First-principles data

| crystal | system | functional | remark | (0/2-) transition level below the conduction band [eV] | (0/2-) transition level above the valence band [eV] |
|---|---|---|---|---|---|
| O interstitial in amorphous InGaZnO4 | at a site where it rests at charge 0 as a peroxide ion, with O bonded to Ga at 1.91 Å, In at 2.63 Å, and O bonded to In at 2.17 Å, In at 2.24 Å | DD-PBE0 | a learned potential made the glass; not checked against measurements, and a related check on crystals missed; one site in one model; includes a lasting rearrangement of the glass | 1.46 | 1.88 |